First-principles data

## lanthanum yttrium niobium oxide LaYNb2O8 (P2), -0.75% (100) biaxial strain
PBEsol results
electron effective mass m*: 1.72 m_0

## zirconium titanate (Cm), +1.6% [010] uniaxial strain
rigid-ion Morse (force field) results
V/N: 14 Å3/atom

## Ca6Bi3Br2Cl (P31m)
LAK results
remark: doubtful: it includes the strain energy of another functional's geometry
formation energy: -1.4 eV atom⁻¹

## Al3Ta3N8 (R-3m)
HSE06 results
calculated band gap: 2.4 eV

## Ga4PAsSb2 (P1), ordering with Cm symmetry, 46% of pairs unlike
SevenNet-l3i5 (machine-learned potential) results
V/N: 26 Å3/atom

## MgZn2O3 (P-3m1), at 12 GPa
PBE results
unit cell dimension a: 2.984 Å
c: 7.288 Å
density: 5.998 g/cm^3
mean NN distance: 2.098 Å
shortest Mg–X distance (X in the first shell): 2.077 Å
maximum first-shell Mg–neighbour separation r_max: 2.077 Å

## W2SSe3 (Pmn2_1)
GFN1-xTB (tight binding) results
directionally averaged hole effective mass (harmonic mean): 0.734 m_0

## lead hafnium zirconium oxide Pb2HfZrO6 (Fm-3m)
PBEsol results
calculated band gap: 2.3 eV